compound & symmetry & functional & energy of formation [eV per atom] \\
\hline
FeNi2Au & P4/nmm & r2SCAN & 0.04 \\
Ni5B3 & P4/ncc & r2SCAN & -0.25 \\